Formula, Symmetry, Theory, Remark, Result
Pb2Cd2SnSe5, P-1, PBEsol, -, volume 25.4 Å³ per atom
Au₄ZrS₄ (gold zirconium sulfide), "I4̄2m, tetragonal", PBE0-1/3, -, computed bandgap energy 1.98 eV
Co₃Pd₂Ge₃ (cobalt palladium germanide), "P3m1, trigonal", PBEsol, -, formation energy from the elements -0.06 eV atom⁻¹
C₆H₁₇PN₂O₅, "P1̄, triclinic", r2SCAN+D3(BJ), -, formation energy from the elements -0.62 eV atom⁻¹
Fe₂Te₃ (iron telluride), "R3̄, rhombohedral", HSE06, doubtful: it includes the strain energy of another functional's geometry, formation energy from the elements 0.09 eV atom⁻¹
NbIr, P4/mmm, PBEsol, doubtful: two programs disagree under PBEsol, index of refraction at 589 nm 4.284
YAu3O6, C2/m, PBEsol, -, volume 13.9 Å³ per atom
C11b PdTi₂, -, PBEsol, -, mean density of states in a window of roughly ±0.2 eV centred on EF 0.620 states/eV per atom; mean Fermi velocity ⟨vF⟩ 4.239 10⁵ m/s